Computed values

formula, symmetry, case, method, result
(10-11)-oriented rhombohedral La3Pt4 surface, R-3, "top layer a half-occupied layer of Pt, then Pt and La", r2SCAN, vertical relaxation of surface platinum (negative towards the centre of the slab) -0.31 Å
(110)-oriented orthorhombic DyAlO3 surface, -, "top layer O, then a half-occupied layer of O and Dy", r2SCAN, vertical relaxation of surface oxygen (negative towards the centre of the slab) -0.15 Å
(110)-oriented orthorhombic Nb2BN surface, Cmcm, "top layer Nb, then N, Nb and B", r2SCAN, vertical relaxation of surface niobium (negative towards the centre of the slab) -0.04 Å
(010)-oriented orthorhombic In3AsSe2S surface, Pmn2_1, "top layer InAs, then InS", r2SCAN+rVV10, vertical relaxation of surface arsenic (negative towards the centre of the slab) 0.22 Å; vertical relaxation of surface indium (negative towards the centre of the slab) -0.69 Å
(101)-oriented tetragonal InBi surface, P4/nmm, "top layer In, then Bi", r2SCAN+rVV10, vertical relaxation of surface indium (negative towards the centre of the slab) -0.35 Å
(20-1)-oriented monoclinic Sr2Ca(BO3)2 surface, C2/m, "top layer O, then B", r2SCAN, vertical relaxation of surface oxygen (negative towards the centre of the slab) -0.28 Å
(100)-oriented tetragonal BaSr2GaO4F surface, I4/mcm, "top layer Sr, then 2 O", r2SCAN, vertical relaxation of surface strontium (negative towards the centre of the slab) -0.28 Å
(0001)-oriented rhombohedral BiInTe2 surface, R-3m, "top layer a half-occupied layer of In, then Te", r2SCAN+rVV10, vertical relaxation of surface indium (negative towards the centre of the slab) -0.15 Å
EuAsO4, I41/amd, "(101) surface, ending in Eu over 2 O", r2SCAN, vertical relaxation of surface europium (negative towards the centre of the slab) -0.30 Å
(10-10)-oriented hexagonal La3NiInS7 surface, P6_3, "top layer S, then S and La", r2SCAN, vertical relaxation of surface sulfur (negative towards the centre of the slab) -0.40 Å
(110)-oriented CsCl-type YAg surface, -, "top layer YAg, then YAg", r2SCAN, vertical relaxation of surface yttrium (negative towards the centre of the slab) 0.02 Å; vertical relaxation of surface silver (negative towards the centre of the slab) -0.22 Å
(0001)-oriented D019 Co3Pt surface, P6_3/mmc, "top layer Co3Pt, then Co3Pt", r2SCAN, vertical relaxation of surface cobalt (negative towards the centre of the slab) -0.07 Å; vertical relaxation of surface platinum (negative towards the centre of the slab) 0.06 Å
(001)-oriented orthorhombic YRhGe surface, Pnma, "top layer Y, then Ge", r2SCAN, vertical relaxation of surface yttrium (negative towards the centre of the slab) -0.19 Å
(101)-oriented tetragonal SiTe2 surface, I-42d, "top layer a half-occupied layer of Te, then Te and Si", r2SCAN+rVV10, vertical relaxation of surface tellurium (negative towards the centre of the slab) 0.13 Å
C10H8ClMnN3O2, P-1, "(100) surface, ending in 2 H over H", r2SCAN+rVV10, vertical relaxation of surface hydrogen (negative towards the centre of the slab) 0.02 Å
Rb3Au7, Cmmm, "(010) surface, ending in half a plane of Au over Rb", r2SCAN, vertical relaxation of surface gold (negative towards the centre of the slab) -0.10 Å